First-principles data

At the ωB97X-D3(BJ) level, the gas-phase proton-transfer reaction Ta(OH)I₄ + H₂O → Ta(OH)₂I₃ + HI shows a Ta-O distance (new bond in the first product) of 1.88 Å, a Ta-O Mayer bond order (new bond in the first product) of 1.25, a Hirshfeld charge on the Ta in the first product of 0.54 e, a H-I distance (new bond in the second product) of 1.61 Å and a H-I Mayer bond order (new bond in the second product) of 0.99.